Simulation summary

r2SCAN+rVV10 predicts that tetragonal-phase (P4mm) BaTiO₃(001) with RuO₂-terminated SrRuO₃(001) top and bottom contacts shorted together (17 cation planes thick, ending in BaO, cubic perovskite SrRuO3 strained to fit the film, abrupt single-domain model, with Ca in place of all the outermost cations at its top interface, polarized away from the top interface) (remark: the same calculation in HSE06 missed its lab check; sensitive to spin; a band edge is near the Fermi level in r2SCAN+rVV10, so carriers may spill into the film) has an n-type Schottky barrier with polarisation pointing away from the interface of 1.06 eV, an electron barrier Φe at the interface with positive bound polarization charge of 0.30 eV, a hole Schottky barrier height with polarization pointing away from the interface of 1.14 eV and a hole barrier Φh at the interface with positive bound polarization charge of 1.91 eV.
PBEsol on r2SCAN+rVV10 geometries gives a wurtzite Al₀.₆₇Sc₀.₃₃N(0001) thin-film capacitor with its top and bottom Pt(111) electrodes shorted together (8 cation planes thick, ordered alloy with zigzag chains of the rarer cation, fcc Pt strained to fit the film, abrupt single-domain model, with Al in place of all the outermost cations at its top interface, polarized away from the top interface) (remark: the same calculation in HSE06 missed its lab check) an n-type Schottky barrier with polarisation pointing away from the interface of 1.63 eV, an electron barrier Φe at the interface with positive bound polarization charge of 1.84 eV, a hole Schottky barrier height with polarization pointing away from the interface of 1.19 eV and a hole barrier Φh at the interface with positive bound polarization charge of 0.98 eV.
HSE06 band edges on the r2SCAN+rVV10 line-up predicts that the short-circuited W(110)/Pca2_1-Hf₀.₅Zr₀.₅O₂(001)/W(110) heterostructure (abrupt single-domain model, ordered alloy of 8 cation layers, bcc W coherently strained to the film, cubic fluorite as the polarization reference, full Al substitution of the terminal cations and 1/2 O vacancies per terminal cation at the top interface, polarized upward) (remark: this method missed its lab check) has an n-type Schottky barrier with polarisation pointing away from the interface of 2.03 eV, an electron barrier Φe at the interface with positive bound polarization charge of 1.89 eV, a hole Schottky barrier height with polarization pointing away from the interface of 3.74 eV and a hole barrier Φh at the interface with positive bound polarization charge of 3.88 eV.
PBEsol with a finer k-mesh on r2SCAN+rVV10 geometries gives a ferroelectric Pca2_1 HfO₂(001) film sandwiched between Ti-terminated TiN(111) electrodes under short-circuit conditions (6 cation layers thick, TiN (NaCl structure) strained to the film's in-plane lattice, single-domain state, abrupt interfaces, polarization zero at cubic fluorite) (remark: the same calculation in HSE06 missed its lab check; the film is so thin that its interfaces distort its middle) an n-type Schottky barrier with polarisation pointing away from the interface of 0.94 eV, an electron barrier Φe at the interface with positive bound polarization charge of 1.04 eV, a hole Schottky barrier height with polarization pointing away from the interface of 3.42 eV and a hole barrier Φh at the interface with positive bound polarization charge of 3.33 eV.
r2SCAN+rVV10 gives a tetragonal PbTiO₃(001) thin film (space group P4mm) with platinum (001) top and bottom electrodes shorted together (17 cation planes thick, ending in TiO2, fcc Pt strained to fit the film, abrupt single-domain model, with Zr in place of all the outermost cations at its top interface, polarized away from the top interface) (remark: the same calculation in HSE06 missed its lab check) an n-type Schottky barrier with polarisation pointing away from the interface of 0.51 eV, an electron barrier Φe at the interface with positive bound polarization charge of 0.54 eV, a hole Schottky barrier height with polarization pointing away from the interface of 1.54 eV and a hole barrier Φh at the interface with positive bound polarization charge of 1.50 eV.
RPBE on r2SCAN+rVV10 geometries predicts that the short-circuited Mo(110)/Pca2_1-Hf₀.₅Zr₀.₅O₂(001)/Mo(110) heterostructure (single-domain ordered alloy film of 8 cation planes, atomically sharp contacts to bcc molybdenum strained to match it, P with respect to cubic fluorite, 1/2 additional nitrogen per outermost cation at the upper contact, polarized toward that contact) (remark: the same calculation in HSE06 missed its lab check) has an n-type Schottky barrier with polarisation pointing away from the interface of 1.46 eV, an electron barrier Φe at the interface with positive bound polarization charge of 1.41 eV, a hole Schottky barrier height with polarization pointing away from the interface of 2.70 eV and a hole barrier Φh at the interface with positive bound polarization charge of 2.75 eV.
LDA on r2SCAN+rVV10 geometries predicts that tetragonal-phase (P4mm) KNbO₃(001) with NbO₂-terminated SrNbO₃(001) top and bottom contacts shorted together (17 cation planes thick, ending in KO, cubic perovskite SrNbO3 strained to fit the film, abrupt single-domain model, polarity named as it started) (remark: the same calculation in HSE06 missed its lab check; the film lost most of its polarization as it relaxed; sensitive to the k-mesh; carriers spilled into the film in r2SCAN+rVV10, so barriers and fields reflect a pinned band edge, not the interface; rough, as the potential in the film isn't linear) has an n-type Schottky barrier with polarisation pointing away from the interface of -0.49 eV, an electron barrier Φe at the interface with positive bound polarization charge of -0.49 eV, a hole Schottky barrier height with polarization pointing away from the interface of 1.98 eV and a hole barrier Φh at the interface with positive bound polarization charge of 1.97 eV.
HSE06 band edges on the r2SCAN+rVV10 line-up predicts that a wurtzite Al₀.₆₇Sc₀.₃₃N(0001) thin-film capacitor with its top and bottom Cu(111) electrodes shorted together (thickness 8 cation planes, cation-ordered alloy (zigzag chains of the less abundant cation), fcc-Cu strained in plane to the ferroelectric, atomically sharp interfaces, monodomain) (remark: this method missed its lab check) has an n-type Schottky barrier with polarisation pointing away from the interface of 2.01 eV, an electron barrier Φe at the interface with positive bound polarization charge of 1.73 eV, a hole Schottky barrier height with polarization pointing away from the interface of 2.14 eV and a hole barrier Φh at the interface with positive bound polarization charge of 2.43 eV.
HSE06 band edges on the r2SCAN+rVV10 line-up predicts that a shorted capacitor of polar (Pca21) Hf0.5Zr0.5O2 (001) between Si-ended CoSi2(001) electrodes (16 cation planes thick, ordered alloy, fluorite-type CoSi2 strained to fit the film, abrupt single-domain model, polarization counted from cubic fluorite) (remark: this method missed its lab check; the electrode is strained by up to 5.1%) has an n-type Schottky barrier with polarisation pointing away from the interface of 1.97 eV, an electron barrier Φe at the interface with positive bound polarization charge of 1.93 eV, a hole Schottky barrier height with polarization pointing away from the interface of 3.78 eV and a hole barrier Φh at the interface with positive bound polarization charge of 3.81 eV.
spin-polarized r2SCAN+rVV10 on geometries relaxed without spin predicts that a capacitor stack at 0 V (film: wurtzite Al₀.₇₅Sc₀.₂₅N (0001), both electrodes: Hf (0001)) (8 cation monolayers, zigzag-chain minority-cation order, hcp Hf epitaxially strained to the film, single-domain state) (remark: the same calculation in HSE06 missed its lab check; an interface reacted) has an n-type Schottky barrier with polarisation pointing away from the interface of 1.03 eV, an electron barrier Φe at the interface with positive bound polarization charge of 1.83 eV, a hole Schottky barrier height with polarization pointing away from the interface of 3.14 eV and a hole barrier Φh at the interface with positive bound polarization charge of 2.33 eV.
PBEsol on r2SCAN+rVV10 geometries predicts that a tetragonal PbTiO₃(001) thin film (space group P4mm) with iridium (001) top and bottom electrodes shorted together (17 cation planes thick, ending in PbO, fcc Ir strained to fit the film, abrupt single-domain model) (remark: the same calculation in HSE06 missed its lab check) has an n-type Schottky barrier with polarisation pointing away from the interface of 0.65 eV, an electron barrier Φe at the interface with positive bound polarization charge of 0.82 eV, a hole Schottky barrier height with polarization pointing away from the interface of 1.06 eV and a hole barrier Φh at the interface with positive bound polarization charge of 0.89 eV.
LDA on r2SCAN+rVV10 geometries predicts that polar o-phase (Pca21) Hf₀.₅Zr₀.₅O₂(001) with RhAl(110) top and bottom contacts shorted together (8-cation-layer film, cation-ordered, RhAl electrodes (CsCl structure) strained to the film's lattice, monodomain, sharp interfaces, polarization referenced to the cubic fluorite phase) (remark: the same calculation in HSE06 missed its lab check) has an n-type Schottky barrier with polarisation pointing away from the interface of 1.30 eV, an electron barrier Φe at the interface with positive bound polarization charge of 1.68 eV, a hole Schottky barrier height with polarization pointing away from the interface of 2.70 eV and a hole barrier Φh at the interface with positive bound polarization charge of 2.32 eV.
HSE06 band edges on the r2SCAN+rVV10 line-up gives a shorted capacitor of tetragonal (P4mm) BaTiO3 (001) between Pd(001) electrodes (16 cation planes thick, ending in TiO2 below and BaO above, fcc Pd strained to fit the film, abrupt single-domain model, polarized toward the top interface, reached by spontaneous reversal from the opposite polarity) (remark: this method missed its lab check) an n-type Schottky barrier with polarisation pointing away from the interface of 0.97 eV, an electron barrier Φe at the interface with positive bound polarization charge of 1.10 eV, a hole Schottky barrier height with polarization pointing away from the interface of 2.37 eV and a hole barrier Φh at the interface with positive bound polarization charge of 2.23 eV.
HSE06 band edges on the r2SCAN+rVV10 line-up predicts that a shorted capacitor of tetragonal (P4mm) BaTiO3 (001) between Rh(001) electrodes (16 cation planes thick, ending in TiO2 below and BaO above, fcc Rh strained to fit the film, abrupt single-domain model, polarized toward the top interface) (remark: this method missed its lab check) has an n-type Schottky barrier with polarisation pointing away from the interface of 0.83 eV, an electron barrier Φe at the interface with positive bound polarization charge of 1.19 eV, a hole Schottky barrier height with polarization pointing away from the interface of 2.51 eV and a hole barrier Φh at the interface with positive bound polarization charge of 2.15 eV.
PBEsol on r2SCAN+rVV10 geometries gives a wurtzite GaN(0001) thin-film capacitor with its top and bottom Rh(111) electrodes shorted together (8 cation planes in the film, lattice mismatch taken up by straining the fcc rhodium, sharp-interface monodomain model) (remark: the same calculation in HSE06 missed its lab check; in GaN, electron barriers came out too high and hole barriers too low) an n-type Schottky barrier with polarisation pointing away from the interface of 0.98 eV, an electron barrier Φe at the interface with positive bound polarization charge of 1.15 eV, a hole Schottky barrier height with polarization pointing away from the interface of 0.93 eV and a hole barrier Φh at the interface with positive bound polarization charge of 0.76 eV.
r2SCAN+rVV10 predicts that a ferroelectric Pca2_1 HfO₂(001) film sandwiched between N-terminated WN(0001) electrodes under short-circuit conditions (sharp-interface monodomain model, 8 cation planes, WN (NiAs prototype) strained to the film's in-plane cell, cubic fluorite reference for P) (remark: the same calculation in HSE06 missed its lab check; the electrode is strained by up to 6.7%; an electrode reconstructed) has an n-type Schottky barrier with polarisation pointing away from the interface of 1.95 eV, an electron barrier Φe at the interface with positive bound polarization charge of 4.52 eV, a hole Schottky barrier height with polarization pointing away from the interface of 3.14 eV and a hole barrier Φh at the interface with positive bound polarization charge of 0.57 eV.
LDA on r2SCAN+rVV10 geometries gives the short-circuited Ru(0001)/Pca2_1-Hf₀.₅Zr₀.₅O₂(111)/Ru(0001) heterostructure (6 cation planes thick, ordered alloy, hcp Ru strained to fit the film, abrupt single-domain model, polarization counted from cubic fluorite, with Ta in place of all the outermost cations and 1/2 O added for each outermost cation at its top interface, polarized toward the top interface) (remark: the same calculation in HSE06 missed its lab check; the film became distorted at an interface) an n-type Schottky barrier with polarisation pointing away from the interface of 1.41 eV, an electron barrier Φe at the interface with positive bound polarization charge of 1.08 eV, a hole Schottky barrier height with polarization pointing away from the interface of 2.54 eV and a hole barrier Φh at the interface with positive bound polarization charge of 2.88 eV.
spin-polarized r2SCAN+rVV10 on geometries relaxed without spin gives the short-circuited Ti(0001)/Pca2_1-ZrO₂(111)/Ti(0001) heterostructure (6 cation planes thick, hcp Ti strained to fit the film, single domain, polarization counted from cubic fluorite) (remark: the same calculation in HSE06 missed its lab check; the electrode is strained by up to 7.4%; an electrode reconstructed; an interface reacted) an n-type Schottky barrier with polarisation pointing away from the interface of 0.88 eV, an electron barrier Φe at the interface with positive bound polarization charge of 0.99 eV, a hole Schottky barrier height with polarization pointing away from the interface of 3.49 eV and a hole barrier Φh at the interface with positive bound polarization charge of 3.38 eV.
r2SCAN+rVV10 gives tetragonal-phase (P4mm) PbTiO₃(001) with RuO₂-terminated SrRuO₃(001) top and bottom contacts shorted together (13 cation planes with PbO outermost, SrRuO₃ (Pm-3m perovskite) strained to the film's in-plane cell, sharp-interface monodomain model) (remark: the same calculation in HSE06 missed its lab check; a band edge is near the Fermi level in r2SCAN+rVV10, so carriers may spill into the film) an n-type Schottky barrier with polarisation pointing away from the interface of 1.23 eV, an electron barrier Φe at the interface with positive bound polarization charge of 0.17 eV, a hole Schottky barrier height with polarization pointing away from the interface of 0.72 eV and a hole barrier Φh at the interface with positive bound polarization charge of 1.79 eV.
PBEsol on r2SCAN+rVV10 geometries gives the short-circuited WN/wz-Al₀.₆₇Sc₀.₃₃N/WN heterostructure (W-terminated electrodes, all layers (0001)-oriented) (WN of NiAs structure type constrained to the film's in-plane cell, ordered alloy 8 cationic layers thick with minority cations along zigzag chains, one domain, sharp interfaces) (remark: the same calculation in HSE06 missed its lab check) an n-type Schottky barrier with polarisation pointing away from the interface of 0.42 eV, an electron barrier Φe at the interface with positive bound polarization charge of 1.27 eV, a hole Schottky barrier height with polarization pointing away from the interface of 2.44 eV and a hole barrier Φh at the interface with positive bound polarization charge of 1.60 eV.
PBEsol on r2SCAN+rVV10 geometries predicts that the short-circuited Cu(111)/Pca2_1-HfO₂(001)/Cu(111) heterostructure (8-cation-layer monodomain film, abrupt interfaces, face-centered cubic copper strained to match, cubic fluorite as the polarization reference) (remark: the same calculation in HSE06 missed its lab check; the electrode is strained by up to 5.3%) has an n-type Schottky barrier with polarisation pointing away from the interface of 2.23 eV, an electron barrier Φe at the interface with positive bound polarization charge of 2.46 eV, a hole Schottky barrier height with polarization pointing away from the interface of 2.18 eV and a hole barrier Φh at the interface with positive bound polarization charge of 1.96 eV.
PBEsol on r2SCAN+rVV10 geometries predicts that (0001)-oriented wurtzite Al₀.₆₇Sc₀.₃₃N between short-circuited titanium-terminated TiN(111) electrodes (8 cation planes thick, ordered alloy with zigzag chains of the rarer cation, at +1% biaxial strain, rock-salt TiN strained to fit the film, abrupt single-domain model) (remark: the same calculation in HSE06 missed its lab check) has an n-type Schottky barrier with polarisation pointing away from the interface of 0.45 eV, an electron barrier Φe at the interface with positive bound polarization charge of 1.39 eV, a hole Schottky barrier height with polarization pointing away from the interface of 2.37 eV and a hole barrier Φh at the interface with positive bound polarization charge of 1.43 eV.
PBEsol with a finer k-mesh on r2SCAN+rVV10 geometries gives the short-circuited WN/wz-GaN/WN heterostructure (N-terminated electrodes, all layers (0001)-oriented) (ferroelectric: 8 cation layers, single domain, electrodes: NiAs-type WN strained to the ferroelectric, interfaces: abrupt) (remark: the same calculation in HSE06 missed its lab check; an electrode reconstructed; in GaN, electron barriers came out too high and hole barriers too low) an n-type Schottky barrier with polarisation pointing away from the interface of 1.23 eV, an electron barrier Φe at the interface with positive bound polarization charge of 1.32 eV, a hole Schottky barrier height with polarization pointing away from the interface of 0.69 eV and a hole barrier Φh at the interface with positive bound polarization charge of 0.60 eV.
RPBE on r2SCAN+rVV10 geometries gives a wurtzite Al₀.₆₇Sc₀.₃₃N(0001) thin-film capacitor with its top and bottom Mo(110) electrodes shorted together (8 cation planes thick, ordered alloy with zigzag chains of the rarer cation, bcc Mo strained to fit the film, abrupt single-domain model, with 2/3 N added for each outermost cation at its top interface, polarized away from the top interface) (remark: the same calculation in HSE06 missed its lab check; an electrode reconstructed) an n-type Schottky barrier with polarisation pointing away from the interface of 1.59 eV, an electron barrier Φe at the interface with positive bound polarization charge of 1.20 eV, a hole Schottky barrier height with polarization pointing away from the interface of 1.29 eV and a hole barrier Φh at the interface with positive bound polarization charge of 1.67 eV.
PBEsol on r2SCAN+rVV10 geometries gives a shorted capacitor of tetragonal (P4mm) BaTiO3 (001) between TiC(001) electrodes (17 cation planes thick, ending in TiO2, rock-salt TiC strained to fit the film, abrupt single-domain model) (remark: the same calculation in HSE06 missed its lab check; the electrode is strained by up to 8.2%; carriers spilled into the film in r2SCAN+rVV10, so barriers and fields reflect a pinned band edge, not the interface) an n-type Schottky barrier with polarisation pointing away from the interface of 0.55 eV, an electron barrier Φe at the interface with positive bound polarization charge of -0.17 eV, a hole Schottky barrier height with polarization pointing away from the interface of 1.26 eV and a hole barrier Φh at the interface with positive bound polarization charge of 1.98 eV.
HSE06 band edges on the r2SCAN+rVV10 line-up predicts that tetragonal-phase (P4mm) PbTiO₃(001) with SrO-terminated SrNbO₃(001) top and bottom contacts shorted together (17 cation planes with TiO₂ outermost, SrNbO₃ (Pm-3m perovskite) strained to the film's in-plane cell, sharp-interface monodomain model) (remark: this method missed its lab check; sensitive to the k-mesh; carriers spilled into the film in r2SCAN+rVV10, so barriers and fields reflect a pinned band edge, not the interface) has an n-type Schottky barrier with polarisation pointing away from the interface of 0.45 eV, an electron barrier Φe at the interface with positive bound polarization charge of -0.05 eV, a hole Schottky barrier height with polarization pointing away from the interface of 2.35 eV and a hole barrier Φh at the interface with positive bound polarization charge of 2.86 eV.
r2SCAN+rVV10 gives the short-circuited TiB₂/wz-AlN/TiB₂ heterostructure (B-terminated electrodes, all layers (0001)-oriented) (ferroelectric: 8 cation layers, single domain, electrodes: AlB₂-type TiB₂ strained to the ferroelectric, interfaces: abrupt) (remark: the same calculation in HSE06 missed its lab check) an n-type Schottky barrier with polarisation pointing away from the interface of 2.04 eV, an electron barrier Φe at the interface with positive bound polarization charge of 3.27 eV, a hole Schottky barrier height with polarization pointing away from the interface of 2.92 eV and a hole barrier Φh at the interface with positive bound polarization charge of 1.69 eV.
RPBE on r2SCAN+rVV10 geometries predicts that ferroelectric t-BaTiO₃(001) (space group P4mm) between O-terminated RuO₂(110) electrodes in short circuit (11 cation planes thick, ending in BaO, rutile RuO2 strained to fit the film, single domain) (remark: the same calculation in HSE06 missed its lab check; an interface reacted; sensitive to spin) has an n-type Schottky barrier with polarisation pointing away from the interface of 0.67 eV, an electron barrier Φe at the interface with positive bound polarization charge of 0.57 eV, a hole Schottky barrier height with polarization pointing away from the interface of 1.22 eV and a hole barrier Φh at the interface with positive bound polarization charge of 1.31 eV.
PBEsol on r2SCAN+rVV10 geometries predicts that a shorted capacitor of wurtzite ZnO (0001) between Nb-ended NbN(111) electrodes (8 cation planes thick, rock-salt NbN strained to fit the film, single domain) (remark: the same calculation in HSE06 missed its lab check; an interface reacted; carriers spilled into the film in r2SCAN+rVV10, so barriers and fields reflect a pinned band edge, not the interface) has an n-type Schottky barrier with polarisation pointing away from the interface of -1.04 eV, an electron barrier Φe at the interface with positive bound polarization charge of -0.34 eV, a hole Schottky barrier height with polarization pointing away from the interface of 1.75 eV and a hole barrier Φh at the interface with positive bound polarization charge of 1.05 eV.